p(2×2) asymmetric-dimer reconstruction of clean Si(100), surface Si atom (bonded to 3 Si, and to Si of the adsorbate; 0.3 Å below the adsorbate-free surface's top heavy atom; one of 2 alike) beside intact adsorbed SiF2, adsorption density 0.85 nm⁻² by PBEsol ΔSCF on r2SCAN+rVV10 geometries (remark: its lab check passed, but had no case like this) → binding energy Eb of the silicon 2p3/2 level with respect to the vacuum level of the surface without adsorbates (calibrated to one measured line) 104.23 eV, Si 2p3/2 BE shift from the substrate signal -0.11 eV